At the DFT (r2SCAN) level, Hg1 S4 Se2 (C2, monoclinic) shows a mass density of 4.29 g/cm³ and an atomization energy per atom of 2.48 eV atom⁻¹. According to r²SCAN+rVV10, Mg3 Rh2 Sb4 (P1, triclinic) has a magnetic moment per atom of 0.00 μB per atom. According to hybrid DFT (HSE06), Al5 Be4 In4 Li1 N20 Si6 (Pc, monoclinic) has a theoretical band gap of 4.49 eV. According to r²SCAN+rVV10, Sc2MnAlBi (P21) has a volume per atom of 21.8 Å³ per atom. According to r²SCAN+rVV10, Ag4 P3 (P1, triclinic) has a mass density of 6.92 g/cm³, a decomposition energy (negative if stable) of 34 meV atom⁻¹, an atomization energy per atom of 3.32 eV atom⁻¹ and a total DOS at the Fermi energy of 0.13 per eV per atom. According to hybrid DFT (HSE06), Ag3 O8 W2 (C2/m, monoclinic) has a volume per atom of 16.4 Å³ per atom. According to DFT (r2SCAN), Mo1 N4 Ti2 (Cm, monoclinic) has a mass density of 5.82 g/cm³, an atomization energy per atom of 6.19 eV atom⁻¹ and a total DOS at the Fermi energy of 0.22 per eV per atom. At the DFT (r2SCAN) level, N6 Nb1 W1 Zr4 (Pm, monoclinic) shows a magnetic moment per atom of 0.00 μB per atom. At the hybrid DFT (HSE06) level, C1 Ca1 I1 (C2/m, monoclinic) shows a theoretical band gap of 3.16 eV. According to r²SCAN+rVV10, ZrWTe4 (P-1) has a volume per atom of 28.4 Å³ per atom. At the DFT (r2SCAN) level, ZrNb2O5 (P63mc) shows a magnetic moment per atom of 0.00 μB per atom. At the DFT (r2SCAN) level, Si1 Ta4 (P4/mcc, tetragonal) shows a volume per atom of 17.4 Å³ per atom.